We ran HSE06 hybrid DFT on Hf3SnO8 in Immm and found that its computed minimum vertical gap between the valence and conduction bands is 4.52 eV and its computed band gap with SOC is 4.52 eV.

We ran HSE06 hybrid DFT on Mn3(BO3)2 in Pnnm and found that its computed minimum vertical gap between the valence and conduction bands is 4.28 eV.

We ran HSE06 hybrid DFT on Ba4AlNbO8 in Cmmm and found that its computed minimum vertical gap between the valence and conduction bands is 4.26 eV, its theoretical density is 6.22 g/cm3 and its energy above the lowest-energy combination of other phases is 29 meV/atom.

When Mg2ZnAs2 in P3m1 is calculated with HSE06 hybrid DFT, the computed minimum vertical gap between the valence and conduction bands is 1.46 eV and the computed band gap with SOC is 1.07 eV.